Computed values

formula	space group	system	theory	ionization potential [eV]
Ta9VO25	I-4, no. 82	(120)-oriented surface, outermost layer O, subsurface O, O and O, from the bulk band edges	r2SCAN	8.1
CaYCuSe3	Cmcm	(001) surface, ending in half a plane of CaCuSe over Se, from the bulk band edges	r2SCAN	5.2
Rb3BiSe3	P2_13, no. 198	(110)-oriented surface, outermost layer Se, subsurface Rb, from the bulk band edges	r²SCAN+rVV10	5.0
Cs2CrO4	Pnma, no. 62	(101)-oriented surface, outermost layer 2 O, subsurface Cs, from the bulk band edges	r2SCAN	6.1